Compound & Space group & Functional & Volume [Å³ per atom] \\
\hline
Pb3Hf2TiO9 & Cm & PBE & 14.0 \\
NbVAsP & Imm2 & PBE & 15.7 \\